Computed values

reaction Pt(CH3)2(CO)2* + H* → Pt(CH3)(CO)2* + CH4* on Si-terminated PtSi(011) (axes b < a < c) precovered with 2.5 H per nm², 1.58 nm² cell
functional: rev-vdW-DF2
Pt-C bond length in the transition state (breaking bond): 2.31 Å
C-H bond length in the transition state (forming bond): 1.57 Å
ν‡ (magnitude of the imaginary frequency, fixed slab): 961 cm⁻¹
net Bader charge of the adsorbate at the transition state: -0.71 e
zero-point energy correction to the forward activation energy: -0.04 eV

reaction Pt(CH3)2(Cp)* → Pt(CH3)2* + (Cp)* on Pt(111)
functional: rev-vdW-DF2
Pt-C bond length in the transition state (breaking bond): 2.41 Å
ν‡ (magnitude of the imaginary frequency, fixed slab): 92 cm⁻¹
net Bader charge of the adsorbate at the transition state: 0.25 e
zero-point energy correction to the forward activation energy: -0.07 eV